First-principles data

compound; system; functional; remark; shortest Hf-O bond distance [Å]; longest Hf–O bond [Å]; d(Hf–Cl_ads) [Å]
amorphous HfO₂ bearing 6.7 OH groups per square nanometer; "surface Hf atom (bonded to 6 O, and to Cl of the adsorbate; 3.2 Å below the adsorbate-free surface's top heavy atom; one of 2 alike) beside reacted WCl6 (split into Cl5W (on Hf and O) and Cl (on Hf)), θ = 0.84 nm⁻²"; r2SCAN+rVV10; "one small patch, and a learned potential made the glass; other products may be lower"; 1.98; 2.37; 2.69